When IrTiSi (Pnma, #62) (+3.6% axial strain along [010] at fixed cross-section) is calculated with DFT (PBE), the average DOS within approximately ±0.4 eV of the Fermi level is 0.667 states/eV per atom.
When IrCoRu (I4mm, #107) is calculated with DFT (PBEsol), the theoretical band gap Eg is 0.00 eV.